Simulation summary

With transition-state theory on ωB97M(2)//PBE0-D3(BJ), we obtain for the gas-phase reaction NiCp2 + HF → NiCpF + CpH (remark: not checked against measurements; far from the other functionals; the barrier from the reactants' complex may be much higher) a common logarithm of the pseudo-unimolecular rate constant in s⁻¹ at 200 °C with the co-reactant at 100 Pa of -7.6, a common logarithm of the pseudo-unimolecular rate constant in s⁻¹ at 300 °C with the co-reactant at 100 Pa of -5.6 and a common logarithm of the pseudo-unimolecular rate constant in s⁻¹ at 400 °C with the co-reactant at 100 Pa of -4.2.

With transition-state theory on r2SCAN-D4//PBE0-D3(BJ), we obtain for the gas-phase reaction VCl4 + NH3 → VCl3(NH2) + HCl (remark: not checked against measurements; the barrier from the reactants' complex may be much higher) a common logarithm of the pseudo-unimolecular rate constant in s⁻¹ at 200 °C with the co-reactant at 100 Pa of -3.4, a common logarithm of the pseudo-unimolecular rate constant in s⁻¹ at 300 °C with the co-reactant at 100 Pa of -2.2 and a common logarithm of the pseudo-unimolecular rate constant in s⁻¹ at 400 °C with the co-reactant at 100 Pa of -1.4.

Calculations on the gas-phase reaction Ge(OtBu)4 + H2S → Ge(OtBu)3(SH) + tBuOH with transition-state theory on PBE0-D3(BJ) (remark: not checked against measurements; the barrier from the reactants' complex may be much higher) yield a common logarithm of the pseudo-unimolecular rate constant in s⁻¹ at 200 °C with the co-reactant at 100 Pa of -8.3, a common logarithm of the pseudo-unimolecular rate constant in s⁻¹ at 300 °C with the co-reactant at 100 Pa of -6.4 and a common logarithm of the pseudo-unimolecular rate constant in s⁻¹ at 400 °C with the co-reactant at 100 Pa of -5.1.

Calculations on the gas-phase reaction AsH2(tBu) + H2O → AsH(tBu)(OH) + H2 with transition-state theory on PBE0-D3(BJ) (remark: not checked against measurements; the barrier from the reactants' complex may be much higher) yield a common logarithm of the pseudo-unimolecular rate constant in s⁻¹ at 200 °C with the co-reactant at 100 Pa of -21.7, a common logarithm of the pseudo-unimolecular rate constant in s⁻¹ at 300 °C with the co-reactant at 100 Pa of -17.5 and a common logarithm of the pseudo-unimolecular rate constant in s⁻¹ at 400 °C with the co-reactant at 100 Pa of -14.6.

With transition-state theory on r2SCAN-D4//PBE0-D3(BJ), we obtain for the gas-phase reaction BEt3 + H2S → BEt2(SH) + C2H6 (remark: not checked against measurements; the barrier from the reactants' complex may be much higher) a common logarithm of the pseudo-unimolecular rate constant in s⁻¹ at 200 °C with the co-reactant at 100 Pa of -5.3, a common logarithm of the pseudo-unimolecular rate constant in s⁻¹ at 300 °C with the co-reactant at 100 Pa of -4.0 and a common logarithm of the pseudo-unimolecular rate constant in s⁻¹ at 400 °C with the co-reactant at 100 Pa of -3.0.

With transition-state theory on PBE0-D3(BJ), we obtain for the gas-phase reaction ScEt3 + NH3 → ScEt2(NH2) + C2H6 (remark: not checked against measurements; the reactants first form a complex; the barrier from the reactants' complex may be much higher; at the collision or kT/h limit) a common logarithm of the pseudo-unimolecular rate constant in s⁻¹ at 200 °C with the co-reactant at 100 Pa of 7.0.

With transition-state theory on ωB97M(2)//PBE0-D3(BJ), we obtain for the gas-phase reaction MoOBr3 + NH3 → MoOBr2(NH2) + HBr (remark: not checked against measurements; the barrier from the reactants' complex may be much higher) a common logarithm of the pseudo-unimolecular rate constant in s⁻¹ at 200 °C with the co-reactant at 100 Pa of -4.0, a common logarithm of the pseudo-unimolecular rate constant in s⁻¹ at 300 °C with the co-reactant at 100 Pa of -2.9 and a common logarithm of the pseudo-unimolecular rate constant in s⁻¹ at 400 °C with the co-reactant at 100 Pa of -2.1.

With transition-state theory on ωB97M-V//PBE0-D3(BJ), we obtain for the gas-phase reaction Bi(NEt2)3 + NH3 → Bi(NH2)(NEt2)2 + HNEt2 (remark: not checked against measurements; the barrier from the reactants' complex may be much higher) a common logarithm of the pseudo-unimolecular rate constant in s⁻¹ at 200 °C with the co-reactant at 100 Pa of -4.9, a common logarithm of the pseudo-unimolecular rate constant in s⁻¹ at 300 °C with the co-reactant at 100 Pa of -3.6 and a common logarithm of the pseudo-unimolecular rate constant in s⁻¹ at 400 °C with the co-reactant at 100 Pa of -2.7.

With transition-state theory on PBE0-D3(BJ), we obtain for the gas-phase reaction CoCp2 + NH3 → CoCp(NH2) + CpH (remark: not checked against measurements; a ground state's spin is unsure; the products need a change of spin; the barrier from the reactants' complex may be much higher) a common logarithm of the pseudo-unimolecular rate constant in s⁻¹ at 200 °C with the co-reactant at 100 Pa of -11.4, a common logarithm of the pseudo-unimolecular rate constant in s⁻¹ at 300 °C with the co-reactant at 100 Pa of -9.0 and a common logarithm of the pseudo-unimolecular rate constant in s⁻¹ at 400 °C with the co-reactant at 100 Pa of -7.2.

Calculations on the gas-phase reaction Rh(C5Me5)(cod) + H2 → RhH(cod) + C5Me5H (cod: 1,5-cyclooctadiene) with transition-state theory on ωB97M(2)//PBE0-D3(BJ) (remark: not checked against measurements; the saddle lies below the separated products; far from the other functionals; oxidative addition wasn't searched) yield a common logarithm of the pseudo-unimolecular rate constant in s⁻¹ at 200 °C with the co-reactant at 100 Pa of -17.8, a common logarithm of the pseudo-unimolecular rate constant in s⁻¹ at 300 °C with the co-reactant at 100 Pa of -14.1 and a common logarithm of the pseudo-unimolecular rate constant in s⁻¹ at 400 °C with the co-reactant at 100 Pa of -11.5.

Calculations on the gas-phase reaction NiCp2 + NH3 → NiCp(NH2) + CpH with transition-state theory on PBE0-D3(BJ) (remark: not checked against measurements; the barrier from the reactants' complex may be much higher) yield a common logarithm of the pseudo-unimolecular rate constant in s⁻¹ at 200 °C with the co-reactant at 100 Pa of -10.5, a common logarithm of the pseudo-unimolecular rate constant in s⁻¹ at 300 °C with the co-reactant at 100 Pa of -8.0 and a common logarithm of the pseudo-unimolecular rate constant in s⁻¹ at 400 °C with the co-reactant at 100 Pa of -6.3.

Calculations on the gas-phase reaction MoO2(acac)2 + H2 → MoO2H(acac) + Hacac (acac: acetylacetonato) with transition-state theory on ωB97M-V//PBE0-D3(BJ) (remark: not checked against measurements) yield a common logarithm of the pseudo-unimolecular rate constant in s⁻¹ at 200 °C with the co-reactant at 100 Pa of -12.4, a common logarithm of the pseudo-unimolecular rate constant in s⁻¹ at 300 °C with the co-reactant at 100 Pa of -9.4 and a common logarithm of the pseudo-unimolecular rate constant in s⁻¹ at 400 °C with the co-reactant at 100 Pa of -7.4.

With transition-state theory on ωB97M(2)//PBE0-D3(BJ), we obtain for the gas-phase reaction SiHCl3 + H2O → SiCl3(OH) + H2 (remark: not checked against measurements; the barrier from the reactants' complex may be much higher) a common logarithm of the pseudo-unimolecular rate constant in s⁻¹ at 200 °C with the co-reactant at 100 Pa of -13.7, a common logarithm of the pseudo-unimolecular rate constant in s⁻¹ at 300 °C with the co-reactant at 100 Pa of -10.8 and a common logarithm of the pseudo-unimolecular rate constant in s⁻¹ at 400 °C with the co-reactant at 100 Pa of -8.8.

Calculations on the gas-phase reaction Ge(NMe2)4 + H2S → Ge(NMe2)3(SH) + HNMe2 with transition-state theory on PBE0-D3(BJ) (remark: not checked against measurements; the barrier from the reactants' complex may be much higher) yield a common logarithm of the pseudo-unimolecular rate constant in s⁻¹ at 200 °C with the co-reactant at 100 Pa of -4.1, a common logarithm of the pseudo-unimolecular rate constant in s⁻¹ at 300 °C with the co-reactant at 100 Pa of -3.0 and a common logarithm of the pseudo-unimolecular rate constant in s⁻¹ at 400 °C with the co-reactant at 100 Pa of -2.2.

With transition-state theory on r2SCAN-D4//PBE0-D3(BJ), we obtain for the gas-phase reaction TiCp2Cl2 + NH3 → TiCpCl2(NH2) + CpH (remark: not checked against measurements; the barrier from the reactants' complex may be much higher) a common logarithm of the pseudo-unimolecular rate constant in s⁻¹ at 200 °C with the co-reactant at 100 Pa of -6.6, a common logarithm of the pseudo-unimolecular rate constant in s⁻¹ at 300 °C with the co-reactant at 100 Pa of -5.0 and a common logarithm of the pseudo-unimolecular rate constant in s⁻¹ at 400 °C with the co-reactant at 100 Pa of -3.8.

With transition-state theory on ωB97M-V//PBE0-D3(BJ), we obtain for the gas-phase reaction PdCp(allyl) + NH3 → Pd(allyl)(NH2) + CpH (remark: not checked against measurements; the saddle lies below the separated products; the barrier from the reactants' complex may be much higher) a common logarithm of the pseudo-unimolecular rate constant in s⁻¹ at 200 °C with the co-reactant at 100 Pa of -7.9, a common logarithm of the pseudo-unimolecular rate constant in s⁻¹ at 300 °C with the co-reactant at 100 Pa of -6.1 and a common logarithm of the pseudo-unimolecular rate constant in s⁻¹ at 400 °C with the co-reactant at 100 Pa of -4.8.

Calculations on the gas-phase reaction Co(EtCp)2 + H2O → Co(EtCp)(OH) + EtCpH with transition-state theory on ωB97M(2)//PBE0-D3(BJ) (remark: not checked against measurements; the saddle lies below the separated products; far from the other functionals; a ground state's spin is unsure; the products need a change of spin; the barrier from the reactants' complex may be much higher) yield a common logarithm of the pseudo-unimolecular rate constant in s⁻¹ at 200 °C with the co-reactant at 100 Pa of -15.4, a common logarithm of the pseudo-unimolecular rate constant in s⁻¹ at 300 °C with the co-reactant at 100 Pa of -12.2 and a common logarithm of the pseudo-unimolecular rate constant in s⁻¹ at 400 °C with the co-reactant at 100 Pa of -10.1.

Calculations on the gas-phase reaction Te(NEtMe)2 + NH3 → Te(NH2)(NEtMe) + HNEtMe with transition-state theory on CCSD(T)//PBE0-D3(BJ) (remark: not checked against measurements; the barrier from the reactants' complex may be much higher) yield a common logarithm of the pseudo-unimolecular rate constant in s⁻¹ at 200 °C with the co-reactant at 100 Pa of -6.3, a common logarithm of the pseudo-unimolecular rate constant in s⁻¹ at 300 °C with the co-reactant at 100 Pa of -4.8 and a common logarithm of the pseudo-unimolecular rate constant in s⁻¹ at 400 °C with the co-reactant at 100 Pa of -3.7.

Calculations on the gas-phase reaction GeI4 + H2S → GeI3(SH) + HI with transition-state theory on CCSD(T)//PBE0-D3(BJ) (remark: not checked against measurements; the barrier from the reactants' complex may be much higher) yield a common logarithm of the pseudo-unimolecular rate constant in s⁻¹ at 200 °C with the co-reactant at 100 Pa of -12.4, a common logarithm of the pseudo-unimolecular rate constant in s⁻¹ at 300 °C with the co-reactant at 100 Pa of -9.6 and a common logarithm of the pseudo-unimolecular rate constant in s⁻¹ at 400 °C with the co-reactant at 100 Pa of -7.7.

With transition-state theory on ωB97M(2)//PBE0-D3(BJ), we obtain for the gas-phase reaction In(OtBu)3 + H2O → In(OH)(OtBu)2 + tBuOH (remark: not checked against measurements; the saddle lies below the separated products; the reactants first form a complex; the barrier from the reactants' complex may be much higher) a common logarithm of the pseudo-unimolecular rate constant in s⁻¹ at 300 °C with the co-reactant at 100 Pa of 6.7 and a common logarithm of the pseudo-unimolecular rate constant in s⁻¹ at 400 °C with the co-reactant at 100 Pa of 6.1.

Calculations on the gas-phase reaction HfCp(NMe2)3 + H2O → HfCp(NMe2)2(OH) + HNMe2 with transition-state theory on ωB97M(2)//PBE0-D3(BJ) (remark: not checked against measurements; the reactants first form a complex; the barrier from the reactants' complex may be much higher) yield a common logarithm of the pseudo-unimolecular rate constant in s⁻¹ at 200 °C with the co-reactant at 100 Pa of 2.1, a common logarithm of the pseudo-unimolecular rate constant in s⁻¹ at 300 °C with the co-reactant at 100 Pa of 2.0 and a common logarithm of the pseudo-unimolecular rate constant in s⁻¹ at 400 °C with the co-reactant at 100 Pa of 1.9.

Calculations on the gas-phase reaction Ta(NMe2)5 + HF → TaF(NMe2)4 + HNMe2 with transition-state theory on r2SCAN-D4//PBE0-D3(BJ) (remark: not checked against measurements; the reactants first form a complex; the barrier from the reactants' complex may be much higher; at the collision or kT/h limit) yield a common logarithm of the pseudo-unimolecular rate constant in s⁻¹ at 200 °C with the co-reactant at 100 Pa of 6.9 and a common logarithm of the pseudo-unimolecular rate constant in s⁻¹ at 300 °C with the co-reactant at 100 Pa of 6.9.

With transition-state theory on ωB97M-V//PBE0-D3(BJ), we obtain for the gas-phase reaction Mg(NEt2)2 + NH3 → Mg(NH2)(NEt2) + HNEt2 (remark: not checked against measurements; the saddle lies below the separated products; the reactants first form a complex; the barrier from the reactants' complex may be much higher) a common logarithm of the pseudo-unimolecular rate constant in s⁻¹ at 200 °C with the co-reactant at 100 Pa of 6.6, a common logarithm of the pseudo-unimolecular rate constant in s⁻¹ at 300 °C with the co-reactant at 100 Pa of 5.8 and a common logarithm of the pseudo-unimolecular rate constant in s⁻¹ at 400 °C with the co-reactant at 100 Pa of 5.3.

Calculations on the gas-phase reaction Ru(dmpd)2 + H2 → Ru(dmpd)H + Hdmpd (dmpd: 2,4-dimethylpentadienyl) with transition-state theory on CCSD(T)//PBE0-D3(BJ) (remark: not checked against measurements; the saddle lies below the separated products; oxidative addition wasn't searched) yield a common logarithm of the pseudo-unimolecular rate constant in s⁻¹ at 200 °C with the co-reactant at 100 Pa of -14.3, a common logarithm of the pseudo-unimolecular rate constant in s⁻¹ at 300 °C with the co-reactant at 100 Pa of -9.7 and a common logarithm of the pseudo-unimolecular rate constant in s⁻¹ at 400 °C with the co-reactant at 100 Pa of -6.5.